According to HSE06 ΔSCF on r2SCAN geometries, a Ga atom (with a share of the trapped electrons; neighbours O at 1.91, 1.92 and 1.96 Å; nearest metal Ga at 2.57 Å; 1.44 Å from the defect) at an O vacancy (charge 0; the missing O was bonded to 3 Ga; nearest metals Ga at 1.4 Å, Ga at 1.5 Å, Ga at 2.3 Å, Ga at 2.7 Å and Ga at 3.4 Å) in non-crystalline In-Ga oxide of metal composition In:Ga = 1:5 (remark: not checked against measurements; a learned potential made the glass; includes a lasting rearrangement of the glass) has a XPS chemical shift ΔEb of the Ga 2p level relative to its mean in the defect-free film of 0.04 eV. At the ωB97M-V/SMD//B3LYP-D4 level, the breaking of the Si-Sn bond in a cluster model of SiGeSn, Si(OH)3-SnH3, on reaction with F⁻ in the aqueous phase (3 further explicit waters, etchant at 1 mol/L, associative path) (remark: this method missed its lab check; in ωB97M-V/SMD it lies below a neighboring minimum, so is no barrier from that side) shows a Gibbs free energy of TS2 (Si–Sn bond cleavage) relative to the separated reactants at 25 °C of 12.0 kJ/mol. At the PBEsol level, the band of the Si-N stretch of NH bonded to Hf and Si (mixed with the motion of the slab's own bonds; bend of NH bonded to Hf and Si; one mode per cell) at the reacting site after the step N-H* + Hf(NEtMe)4 → N-Hf(NEtMe)3* + HNEtMe on SiO2(101) (α-cristobalite, 4.9 NH2/nm²) (1.6 nm² cell) (remark: not checked against measurements; one of several forms of this termination; the product may have lower forms; rough, from few k-points) shows an in-plane infrared intensity Ix + Iy per cell of 89 km/mol. At the r2SCAN on r2SCAN+rVV10 geometries level, the reaction Si-N + H2S → Si-SH + H-N of one molecule with one Si-N bond in a-Si3N4 (at one 1.78 Å bond picked for a low transition state, with the attacked Si bonded to 4 N, and the leaving N to 3 Si at angles of 108° and 112° to the bond) (remark: the same calculation in r2SCAN+rVV10 missed its lab check on reaction energies; a learned potential made the glass; other bonds change too; the molecule splits at another bond first; the attacked bond doesn't fully break) shows a reaction energy relative to the gas-phase molecule and the pristine glass (negative = exothermic) of 2.79 eV. According to B2GP-PLYP-D3(BJ)//ωB97X-D3(BJ), the GeCl⁺ + H + 2e⁻ channel in electron ionization of gaseous GeHCl (remark: not checked against measurements) has a thermochemical threshold Eth(0 K) of 10.04 eV. According to HSE06, Sb substituting for N in GaN (gallium nitride) (charge +1, spin 1/2, about C1 symmetry, nucleus: Ga with 3 N at 1.89 to 1.91 Å and 1 Sb at 2.48 Å, 2.48 Å from the atom with the most spin) (remark: the isotropic part lacks core polarization) has an A_iso(⁶⁹Ga) of -64.2 MHz and an axial hyperfine coupling constant b of ⁶⁹Ga (with A∥ = a + 2b) of 44.4 MHz. At the rev-vdW-DF2 level, Al(Me-amd)Cl2 adsorbed on Al-terminated RuAl(100) (Me-amd: N,N'-dimethylacetamidinate) shows a shortest adsorbate-to-substrate Al–Ru bond distance of 2.47 Å, a shortest adsorbate-surface Al-Al bond length of 2.73 Å, a shortest adsorbate-to-substrate N–Al bond distance of 2.04 Å, a shortest adsorbate-to-substrate Cl–Al bond distance of 2.46 Å, an intramolecular Al–N bond length of the adsorbed species of 1.92 Å and a longest C–N bond in the adsorbed species of 1.46 Å. According to r2SCAN+rVV10, the reaction [C5H7O2]* + Hf(NMe2)4 → NMe2* + [C5H7O2]Hf(NMe2)3* (Hf(NMe2)4 = tetrakis(dimethylamido)hafnium) at a full inhibitor layer of acetylacetone (enol) (bound by Hacac → C5H7O2* + ½ H2; 3.4 per nm²), less one molecule per cell, on pristine TiN(100) (1.78 nm² cell) has a d(Hf–O) of the reacting pair at the TS of 2.20 Å, a d(N–Ti) of the reacting pair at the TS of 2.02 Å and a d(Hf–N) of the reacting pair at the TS of 2.92 Å. According to LAK, Mg2Cu intermetallic (Fddd) (r2SCAN structure, axes a < b < c) has a ρλ along the a axis at constant λ of 12.2 ×10⁻¹⁶ Ω m², a ρ₀λ product along b (constant mean free path approximation) of 14.4 ×10⁻¹⁶ Ω m², a c-axis ρ₀λ figure of merit in the constant-mean-free-path approximation of 17.6 ×10⁻¹⁶ Ω m² and a ratio λ/⟨σ⟩ of mean free path to direction-averaged conductivity (constant λ) of 14.4 ×10⁻¹⁶ Ω m². According to optB88-vdW//rev-vdW-DF2, BH(ads) on Rh(111) (1.01 nm² cell) has an average formation energy per adsorbate with respect to BH3 and H2 gases, 1.0 adsorbates/nm² of -1.84 eV, an average formation energy per adsorbate with respect to BH3 and H2 gases, 4.0 adsorbates/nm² of -1.85 eV, an average formation energy per adsorbate with respect to BH3 and H2 gases, 6.0 adsorbates/nm² of -1.84 eV, an average formation energy per adsorbate with respect to BH3 and H2 gases, 7.9 adsorbates/nm² of -1.84 eV, an average formation energy per adsorbate with respect to BH3 and H2 gases, 9.9 adsorbates/nm² of -1.84 eV and an average formation energy per adsorbate with respect to BH3 and H2 gases, 11.9 adsorbates/nm² of -1.83 eV. At the ωB97M-V/C-PCM//B3LYP-D4 level, the aqueous cleavage of the Sn-O bond of Sn(OH)3-OSn(OH)3 (a cluster model of SnO2) by acid hydrolysis with H3O⁺ (2 further explicit waters, etchant at 1 mol/L, hydrolysis) (remark: this method missed its lab check; the metal has fewer neighbors than in many solids, so may react far more easily than its film; the metal may hold too few waters; ωB97M-V's barriers on metals are below measured ones; forms with a further bridge, which can be much lower, were left out) shows a free energy of activation ΔG_act (25 °C, max. rise from reactants or any prior minimum) of 63.0 kJ/mol and a log₁₀(k_TST/s⁻¹) per bond (25 °C, [etchant] = 1 M) of 1.8. At the PBEsol + Boltzmann transport with electron-phonon scattering level, LiPdH (lithium palladium hydride) (P4/mmm) (remark: the same calculation in r2SCAN missed its lab check) shows an a-axis phonon-limited resistivity at 295 K of 7.23 uOhm cm, a phonon-limited electrical resistivity along c at 295 K of 6.37 uOhm cm, an electron-phonon resistivity ρe-ph at 295 K (inverse of the orientationally averaged conductivity) of 6.92 uOhm cm and an electron mean free path at 295 K, ρλ/ρph of 20.6 nm. At the RPBE//rev-vdW-DF2 level, the elementary step CHOH* + * → HCO* + H* on tetragonal MoSi2(112) with Si termination (remark: not checked against measurements; the surface itself rearranges) shows a reaction energy for separately adsorbed reactants and products of -0.49 eV. At the HSE06 on r2SCAN geometries level, a Zn atom (bonded to 4 O; 3.81 Å from the defect) at an O vacancy holding two H (charge 0; as two H on metals; the missing O was bonded to 2 In and 1 Zn; nearest metals In at 2.0 Å, Zn at 2.3 Å, In at 2.4 Å, Ga at 2.8 Å and Ga at 3.4 Å) in a-In–Ga–Zn–O with cation ratio In:Ga:Zn = 3:2:1 (remark: such values missed their lab check; a learned potential made the glass) shows a ⁶⁷Zn quadrupole coupling C_Q (eQV_zz/h) of 33.7 MHz. According to LDA, polar orthorhombic (Pca21) HfO2 with Sr on 3.12% of the cation sites and compensating vacancies on 1.56% of the O sites ((001) film at -1% biaxial strain, one quasi-random Hf31SrO63 cell, lowest unconstrained path found for polarization reversal in 32 formula units) (remark: not checked against measurements; the path passes a structure below both polar states) has a ferroelectric switching barrier of 33.2 meV per formula unit. At the r²SCAN level, NiAl(110) / cubic 3C-SiC(111) (Si-terminated) coincidence interface containing interstitial B (one solute atom per 1.16 nm², matched at 10:14 surface cells, rotated by 10.9°, SiC strained by 1.4% and -0.6%) (remark: not checked against measurements; an idealized interface, with no sites tried inside the SiC; a lower, rearranged form isn't counted) shows an EFS^seg, bulk NiAl interstitial site to NiAl fracture surface (negative if bound) of -2.37 eV. At the r²SCAN level, N trapped at a vacancy of Ti in TiSi (Pnma) (N next to 2 Si and 3 Ti) shows a N LVM energy (lowest of 3 modes, fixed host) of 53 meV, a second-lowest of the three local vibrational mode energies of N (host atoms fixed) of 54 meV and an energy of the highest of the three local vibrational modes of N in a frozen host lattice of 55 meV. According to PBE0-D3(BJ)//ωB97X-D3(BJ), the SiH2⁺ + I + 2e⁻ channel in electron ionization of gaseous SiH2I (remark: not checked against measurements) has a thermochemical threshold Eth(0 K) of 11.47 eV. According to PBEsol on HSE06 geometries, Au on Hf's site in monoclinic HfO2 (P21/c) (charge +2, spin 1/2, about C1 symmetry, nucleus: O with 4 Hf at 2.15 to 2.24 Å, 2.52 Å from the atom with the most spin) has a ¹⁷O A_iso of -4.41 MHz, a ¹⁷O dipolar hyperfine coupling T (A∥ = a_iso + 2T) of -6.20 MHz, a ¹⁷O quadrupole coupling constant of -0.49 MHz and an atomic spin population (Voronoi partitioning) of 0.037 electrons. At the dielectric-dependent range-separated hybrid r2SCAN level, Mn substituting for S in free-standing monolayer 2H-WS2 shows a ground-state charge for electron chemical potential at midgap of 0.00 e, a highest thermodynamically stable charge state of 1 e and a smallest stable q (signed) of -1 e. At the scalar-relativistic r2SCAN level, an isolated system of one neutral potassium atom and one neutral rubidium atom (lowest electronic state found, spin-unrestricted) shows a number of unpaired electrons (nα − nβ) at r = 1.3 Å of 0.00, a number of unpaired electrons (nα − nβ) at r = 1.4 Å of 0.00, a number of unpaired electrons (nα − nβ) at r = 1.5 Å of 0.00, a number of unpaired electrons (nα − nβ) at r = 1.6 Å of 0.00, a number of unpaired electrons (nα − nβ) at r = 1.8 Å of 0.00 and a number of unpaired electrons (nα − nβ) at r = 2 Å of 0.00. According to r²SCAN, an O atom (bonded to 3 In; 3.25 Å from the defect) at interstitial H (charge -1; as a hydroxyl; nearest metals In at 2.7 Å, In at 2.8 Å, In at 2.8 Å, Ga at 2.8 Å and Ga at 2.9 Å) in a-InGaZnO4 (low density, 4.75 g/cc) (remark: such values missed their lab check; a learned potential made the glass; it may ionize in a larger cell; metals trap two of the electrons, and in HSE06 such forms are almost never as stable as charge +1; includes a lasting rearrangement of the glass) has a ¹⁷O quadrupole coupling C_Q (eQV_zz/h) of 5.02 MHz and a quadrupolar asymmetry of 0.17. At the r2SCAN+rVV10 level, the reaction Si-H + H2 → Si-H + H2 of one molecule with one Si-H bond in a-SiN:H ([H] = 20 at.%, cell composition Si44N62H26) (at one 1.48 Å bond picked for a low transition state, with the attacked Si bonded to 1 H and 3 N, and the leaving H to 1 Si) (remark: the glass is a bond-switching model; other bonds change too) shows a ZPE correction to the TS energy (relative to the gas-phase molecule and the empty glass) of 0.13 eV. At the PW6B95-D3(BJ)//ωB97X-D3(BJ) level, the gas-phase reaction MoCl5 + Si(O)(OSiH3)2 → Mo(OSiCl(OSiH3)2)Cl4 (second reactant: a molecular model of a silanone, which is an Si=O; surface modeled: silica) (remark: not checked against measurements) shows an enthalpy of reaction at 298 K of -321.8 kJ/mol.